Calculated properties

Ca2TeF2 (I4/mmm), Na substituting for Ca, 1 in 10 | GGA-PBEsol | computed maximum bandgap in the neighbourhood of the Fermi energy: 1.563 eV | computed ε(lowest unoccupied) − ε(highest occupied): 0.000 eV
AcHO$_{2}$ (P2$_{1}$, #4), La on the Ac site (La$_{Ac}$), sublattice concentration 1/8 | HSE | computed maximum bandgap in the neighbourhood of the Fermi energy: 5.110 eV | computed ε(lowest unoccupied) − ε(highest occupied): 5.110 eV
Zn$_{4}$Cd$_{3}$Te$_{7}$ (P1, #1), neutral vacancy on the Cd sublattice (V$_{Cd}$) (site 3 of 3), 42-atom host supercell | GGA-PBEsol | computed maximum bandgap in the neighbourhood of the Fermi energy: 0.963 eV | computed ε(lowest unoccupied) − ε(highest occupied): 0.000 eV
ordered Mg$_{0.25}$Cd$_{0.75}$Se (P3m1, #156), Cl on the Se site (Cl$_{Se}$) (site 1 of 4), sublattice concentration 1/16 | HSE | computed maximum bandgap in the neighbourhood of the Fermi energy: 1.646 eV | computed ε(lowest unoccupied) − ε(highest occupied): 0.000 eV
wurtzite-stannite HgCu$_{2}$SiS$_{4}$, Fe on the Cu site (Fe$_{Cu}$), sublattice concentration 1/8 | HSE | computed maximum bandgap in the neighbourhood of the Fermi energy: 0.631 eV | computed ε(lowest unoccupied) − ε(highest occupied): 0.620 eV | net spin magnetization integrated over the cell: 3 μB | maximum atom-resolved spin moment: 2.745 μB
Cd3ZnSTe3 (Amm2), neutral Zn-on-Cd antisite (next to 1 S and 3 Te), 32-atom cell | HSE | computed maximum bandgap in the neighbourhood of the Fermi energy: 0.844 eV | computed ε(lowest unoccupied) − ε(highest occupied): 0.844 eV
Na2TeO3 (P21/c), N substituting for O (site 3 of 3), 1 in 24 | r²SCAN | computed maximum bandgap in the neighbourhood of the Fermi energy: 2.404 eV | computed ε(lowest unoccupied) − ε(highest occupied): 1.119 eV
Ge2S3Se (Cm) | PBEsol+D3(BJ) | computed maximum bandgap in the neighbourhood of the Fermi energy: 1.507 eV | computed ε(lowest unoccupied) − ε(highest occupied): 1.507 eV